First-principles data

amorphous SiO2 with 4.1 OH per nm², methoxo(methyl)bis(methylcyclopentadienyl)hafnium adsorbed on a full inhibitor layer of acetic acid (bound by AcOH + OH* → C2H3O2* + H2O; 3.4 per nm²), 1.45 nm² cell by transition-state theory on HSE06-D3(BJ)//r²SCAN+rVV10 (remark: not checked against measurements; one patch of a glass that a learned potential made; the slab has a lower form; with estimated vibrations) -> molecular desorption activation energy from the local Arrhenius slope at 250 °C 0.80 eV, 150 °C rate constant for desorption as the intact molecule, as log10(k/s⁻¹) 9.2, 250 °C rate constant for desorption as the intact molecule, as log10(k/s⁻¹) 11.1, 350 °C rate constant for desorption as the intact molecule, as log10(k/s⁻¹) 12.3